Simulation summary

Q: What does r2SCAN give for ZrGeSi$_{2}$ in Cmcm, orthorhombic?
A: The ρ$_{calc}$ is 5.01 g cm⁻³, the ΔE vs. competing phases is 59 meV per atom, the cohesive energy is 5.16 eV/atom and the D(E$_{F}$) is 0.16 per eV per atom.

Q: What does r2SCAN give for NiIr$_{2}$Zn in P4/mmm, tetragonal?
A: The ρ$_{calc}$ is 16.01 g cm⁻³, the cohesive energy is 5.09 eV/atom and the D(E$_{F}$) is 1.074 per eV per atom.